DFT results

B2 TiPd (Pm-3m) by LDA => density of states N(E) averaged over approximately E_F ± 0.2 eV 1.510 states/eV per atom, mean Fermi velocity ⟨v_F⟩ 3.685 10⁵ m/s